Simulation summary

Crystal  Space group  Case  Theory  Remark  Isotropic HFCC of ²⁹Si [MHz]  Anisotropic HF interaction constant b for ²⁹Si (defined by A∥ = a + 2b) [MHz]
diamond cubic Si  Fd-3m  Tc on Si's site, charge +1, spin 1, about Td symmetry, nucleus: Si with 3 Si at 2.36 Å and 1 Tc at 2.42 Å, 2.42 Å from the atom with the most spin, mean of 4 alike  HSE06 hybrid DFT  not fully relaxed; the isotropic part lacks core polarization  29.4  2.39